Calculated properties

B on Si's site next to Cl on C's site in 4H-SiC (space group P63mc) (in its lowest form at each charge) was studied in r²SCAN (remark: not checked against measurements), where its Ω_rel at q = 0 equals 5.4 Å^3, its biaxial strain coefficient of the formation energy, (001) plane, tensile strain positive, charge state q = 0 equals -192 meV/%, its strain derivative of the defect formation energy for uniaxial stress along [100] (tensile strain positive), charge state 0, minimum over defect orientations equals -111 meV/% and its rate of change of the formation energy with uniaxial-stress tensile strain along [100], q = 0, highest value over orientations equals -49 meV/%.